Simulation summary

| Compound | Case | Functional | Remark | Result |
|---|---|---|---|---|
| amorphous SiO2 with 4.1 OH per nm² | reaction O-H* + Hf(NEtMe)4 → O-Hf(NEtMe)3* + HNEtMe (Hf(NEtMe)4 = tetrakis(ethylmethylamido)hafnium) at a full inhibitor layer of acetic acid (bound by AcOH + OH* → C2H3O2* + H2O; 3.4 per nm²), less one molecule per cell,, 1.45 nm² cell, gas at 10 Pa | transition-state theory on rev-vdW-DF2//r²SCAN+rVV10 | not checked against measurements; from a constrained structure, not a true saddle; one patch of a glass that a learned potential made; the slab has a lower form; with estimated vibrations | Arrhenius activation energy of the surface reaction starting from the adsorbed state at 250 °C 0.10 eV; common logarithm of the forward reaction rate coefficient (per second, from the adsorbed state) at 250 °C 12.1; log10 of the rate constant of the reverse reaction in s⁻¹ at 250 °C -0.3; log10 of the fraction of impinging molecules that react at 250 °C -6.1 |
| amorphous Si3N4 with 4.3 NH2 and 4.3 NH per nm² | reaction [C6H4N3]* + HfCp(NMe2)3 → NMe2* + [C6H4N3]Hf(C5H5)(NMe2)2 (HfCp(NMe2)3 = (cyclopentadienyl)tris(dimethylamido)hafnium) at a full inhibitor layer of benzotriazole (bound by benzotriazole + NH2* → C6H4N3* + NH3; 3.4 per nm²), 1.16 nm² cell, gas at 10 Pa | transition-state theory on optB88-vdW//r²SCAN+rVV10 | not checked against measurements; from a constrained structure, not a true saddle; its edge-sharing tetrahedra may be unusually reactive; one patch of a glass that a learned potential made; the slab has a lower form; with estimated vibrations | Arrhenius activation energy of the surface reaction starting from the adsorbed state at 250 °C 4.94 eV; common logarithm of the forward reaction rate coefficient (per second, from the adsorbed state) at 250 °C -36.6; log10 of the fraction of impinging molecules that react at 250 °C -47.1 |
| pristine TiN(100) | reaction MoOF4 → MoOF3* + F* at a full inhibitor layer of bis(dimethylamino)dimethylsilane (bound by SiMe2(NMe2)2 → SiC4H12N* + C2H6N*; 1.1 per nm²), 1.78 nm² periodic slab, gas held at 10 Pa | transition-state theory on optB88-vdW//r²SCAN+rVV10 | not checked against measurements; its electronic state is in doubt; with estimated vibrations | Arrhenius activation energy of the surface reaction starting from the adsorbed state at 400 °C 1.25 eV; common logarithm of the forward reaction rate coefficient (per second, from the adsorbed state) at 400 °C 3.9; log10 of the rate constant of the reverse reaction in s⁻¹ at 400 °C 6.0; log10 of the site-normalised forward rate (s⁻¹) at 400 °C, reverse step neglected 3.7 |
| Cu(100), with half a layer of Cl in fourfold hollows (c(2×2)) | reaction Cl* + BuSH → SBu* + HCl (BuSH = butanethiol), 1.01 nm² cell, gas at 10 Pa | transition-state theory on r²SCAN+rVV10 | this method missed its lab check on sticking probabilities | Arrhenius activation energy of the surface reaction starting from the adsorbed state at 250 °C 1.21 eV; log10(ν / s⁻¹) of the reaction out of the adsorbed state at 250 °C 11.0; common logarithm of the forward reaction rate coefficient (per second, from the adsorbed state) at 250 °C -0.6; log10 of the rate constant of the reverse reaction in s⁻¹ at 250 °C 3.6; log10 of the fraction of impinging molecules that react at 250 °C -14.0 |
| bare W(110) | reaction LaCp3 → C15H14La* + H* (by C-H scission; LaCp3 = tris(cyclopentadienyl)lanthanum), 1.13 nm² cell, gas at 10 Pa | transition-state theory on optB88-vdW//r²SCAN+rVV10 | r2SCAN+rVV10 missed its lab check on sticking probabilities; crowded by its periodic images; the adsorbed molecule has a nearly broken bond | Arrhenius activation energy of the surface reaction starting from the adsorbed state at 250 °C 0.11 eV; common logarithm of the forward reaction rate coefficient (per second, from the adsorbed state) at 250 °C 11.9 |
| bare ruthenium(0001) | reaction Ru(tmm)(CO)3 → C7H5O3Ru* + H* (by C-H scission; Ru(tmm)(CO)3 = tricarbonyl(trimethylenemethane)ruthenium) at a full inhibitor layer of trimethylamine (bound by NMe3 → C3H8N* + ½ H2; 3.2 per nm²), less one molecule per cell,, 1.57 nm² periodic slab, gas held at 10 Pa | transition-state theory on optB88-vdW//r²SCAN+rVV10 | not checked against measurements; from a constrained structure, not a true saddle; other bonds change too; the rate leaves out the wait in a deeper state, so may be far too fast; the top may be a constrained point on the way into the layer; with estimated vibrations | Arrhenius activation energy of the surface reaction starting from the adsorbed state at 250 °C 0.27 eV; common logarithm of the forward reaction rate coefficient (per second, from the adsorbed state) at 250 °C 10.3; log10 of the rate constant of the reverse reaction in s⁻¹ at 250 °C -10.7; log10 of the fraction of impinging molecules that react at 250 °C -0.2 |
| a-HfO$_{2}$ with a surface OH coverage of 6.7 per nm² | reaction Hf(NMe2)4 → HfC8H24N4(H)* (in which the surface's O-H bond parts, with what it took from the surface in brackets; Hf(NMe2)4 = tetrakis(dimethylamido)hafnium) at a full inhibitor layer of hexamethyldisilazane (bound by SiMe3(NHSiMe3) + H* → SiC3H9* + SiC3H11N; 2.5 per nm²), 1.19 nm² periodic slab, gas held at 10 Pa | transition-state theory on HSE06-D3(BJ)//r²SCAN+rVV10 | not checked against measurements; one patch of a glass that a learned potential made; with estimated vibrations | Arrhenius activation energy of the surface reaction starting from the adsorbed state at 250 °C 0.36 eV; common logarithm of the forward reaction rate coefficient (per second, from the adsorbed state) at 250 °C 7.3; log10 of the site-normalised forward rate (s⁻¹) at 250 °C, reverse step neglected -2.2 |
| bare molybdenum(110) | reaction BuNH2 → C4H10N* + H* (by C-H scission; BuNH2 = butylamine), 1.12 nm² periodic slab, gas held at 10 Pa | transition-state theory on rev-vdW-DF2//r²SCAN+rVV10 | this method missed its lab check on sticking probabilities | Arrhenius activation energy of the surface reaction starting from the adsorbed state at 250 °C 0.46 eV; common logarithm of the forward reaction rate coefficient (per second, from the adsorbed state) at 250 °C 8.0; log10 of the rate constant of the reverse reaction in s⁻¹ at 250 °C 4.2; log10 of the fraction of impinging molecules that react at 250 °C 0.0 |
| native oxide of molybdenum, modeled as amorphous MoO$_{3}$ with 4.1 OH per nm² | reaction O-H* + Ru(dmpd)2 → O-Ru(dmpd)* + Hdmpd (Ru(dmpd)2 = bis(2,4-dimethylpentadienyl)ruthenium), 1.46 nm² periodic slab, gas held at 10 Pa | transition-state theory on rev-vdW-DF2//r²SCAN+rVV10 | this method missed its lab check on sticking probabilities; a structure isn't fully relaxed; an upper limit; from a constrained structure, not a true saddle; includes a surface proton's move; its electronic state is in doubt; one patch of a glass that a learned potential made; with estimated vibrations | Arrhenius activation energy of the surface reaction starting from the adsorbed state at 250 °C 1.34 eV; common logarithm of the forward reaction rate coefficient (per second, from the adsorbed state) at 250 °C -0.3 |
| a-Al$_{2}$O$_{3}$ with a surface OH coverage of 7.2 per nm² | reaction O-H* + Ru(EtCp)2 → O-Ru(EtCp)* + EtCpH (Ru(EtCp)2 = bis(ethylcyclopentadienyl)ruthenium) at a full inhibitor layer of ethanol (bound by EtOH + OH* → C2H5O* + H2O; 5.4 per nm²), 1.11 nm² periodic slab, gas held at 10 Pa | transition-state theory on rev-vdW-DF2//r²SCAN+rVV10 | not checked against measurements; a higher saddle may lie on the way; from a constrained structure, not a true saddle; one patch of a glass that a learned potential made; the slab has a lower form; with estimated vibrations | Arrhenius activation energy of the surface reaction starting from the adsorbed state at 250 °C 4.49 eV; common logarithm of the forward reaction rate coefficient (per second, from the adsorbed state) at 250 °C -31.4; log10 of the fraction of impinging molecules that react at 250 °C -44.3 |
| hydroxylated m-ZrO$_{2}$($\bar{1}$11) surface (4.5 bridging OH/nm²) | reaction O-H* + Ru(EtCp)2 → O-Ru(EtCp)* + EtCpH (Ru(EtCp)2 = bis(ethylcyclopentadienyl)ruthenium) at a full inhibitor layer of aniline (bound by aniline + OH* → C6H6N* + H2O; 2.3 per nm²), 1.33 nm² periodic slab, gas held at 10 Pa | transition-state theory on rev-vdW-DF2//r²SCAN+rVV10 | not checked against measurements; from a constrained structure, not a true saddle; with estimated vibrations | Arrhenius activation energy of the surface reaction starting from the adsorbed state at 250 °C 1.89 eV; common logarithm of the forward reaction rate coefficient (per second, from the adsorbed state) at 250 °C -5.7; log10 of the fraction of impinging molecules that react at 250 °C -16.7 |